At the r2SCAN meta-GGA level, a nearest-neighbor $\mathrm{V_{C}}$–$\mathrm{V_{C}}$ pair in 4H-carborundum (on two quasi-cubic C lattice sites, total spin moment 0 μB in the 0 charge state and 1 μB in the -1 charge state) (remark: from an extrapolated curve; such barriers missed their lab check, and real ones can be far lower) shows a classical capture barrier from the configuration-coordinate curves (electron capture at charge 0) of 0.06 eV.
At the HSE06 hybrid DFT level, $\mathrm{Re_{Ga}}$ in indium gallium zinc oxide (InGaZnO$_4$) [P2/m] (no cation disorder, net spin moment per supercell 2 μB in charge state +2 and 3 μB in charge state +1) (remark: from an extrapolated curve; such barriers missed their lab check, and real ones can be far lower) shows a classical capture barrier from the configuration-coordinate curves (electron capture at charge +2) of 0.26 eV, a Marcus capture barrier (electron capture at charge +2) of 0.25 eV, a classical capture barrier from the configuration-coordinate curves (hole capture at charge +1) of 0.42 eV and a Marcus capture barrier (hole capture at charge +1) of 0.34 eV.
According to HSE06 hybrid DFT, a nearest-neighbor $\mathrm{H_{i}}$–$\mathrm{N_{i}}$ pair in m-hafnium(IV) oxide (N↑ − N↓ equivalent to 0 μB at q = 0 and 1 μB at q = -1) (remark: one charge is never the lowest (negative U); from an extrapolated curve; such barriers missed their lab check, and real ones can be far lower) has a classical capture barrier from the configuration-coordinate curves (electron capture at charge 0) of 0.26 eV and a Marcus capture barrier (electron capture at charge 0) of 0.14 eV.
According to HSE06 hybrid DFT, $\mathrm{V_{N}}$ in beta-trisilicon tetranitride (N site with Si coordination number 3 and average bond distance 1.74 Å, supercell moment 0 μB for charge -1, 1 μB for charge -2, metastable atomic arrangement for charge -2) (remark: such barriers missed their lab check, and real ones can be far lower) has a classical capture barrier from the configuration-coordinate curves (electron capture at charge -1) of 0.00 eV and a Marcus capture barrier (electron capture at charge -1) of 0.00 eV.
At the HISS level, substitutional vanadium on the Si site in alpha-quartz silicon(IV) oxide [P3$_2$21] (N↑ − N↓ equivalent to 1 μB at q = 0 and 2 μB at q = -1) (remark: such barriers missed their lab check, and real ones can be far lower) shows a classical capture barrier from the configuration-coordinate curves (electron capture at charge 0) of 1.00 eV and a Marcus capture barrier (electron capture at charge 0) of 0.96 eV.
At the HSE06 hybrid DFT level, a nearest-neighbor $\mathrm{Au_{Si}}$–$\mathrm{H_{i}}$ pair in diamond cubic elemental silicon [Fd$\bar{3}$m] (N↑ − N↓ equivalent to 1 μB at q = -1 and 0 μB at q = -2) (remark: the carrier changes its orbital on the way; from an extrapolated curve; such barriers missed their lab check, and real ones can be far lower) shows a classical capture barrier from the configuration-coordinate curves (hole capture at charge -2) of 2.05 eV.
At the r2SCAN meta-GGA level, $\mathrm{N_{i}}$ in wurtzite gallium mononitride (N↑ − N↓ equivalent to 1 μB at q = 0 and 0 μB at q = -1) (remark: such barriers missed their lab check, and real ones can be far lower) shows a classical capture barrier from the configuration-coordinate curves (electron capture at charge 0) of 0.05 eV, a Marcus capture barrier (electron capture at charge 0) of 0.05 eV, a classical capture barrier from the configuration-coordinate curves (hole capture at charge -1) of 0.86 eV and a Marcus capture barrier (hole capture at charge -1) of 0.72 eV.
At the HISS level, $\mathrm{Ge_{i}}$ in zincblende Si$_{0.5}$Ge$_{0.5}$ (ordered-alloy cell, spin magnetization 1 μB with defect charge +1 and 0 μB with defect charge 0, defect charge +1 taken in a metastable atomic arrangement) (remark: one charge is never the lowest (negative U); the same atoms are lower as another defect; one vibration describes it poorly; from an extrapolated curve; such barriers missed their lab check, and real ones can be far lower) shows a classical capture barrier from the configuration-coordinate curves (electron capture at charge +1) of 0.67 eV.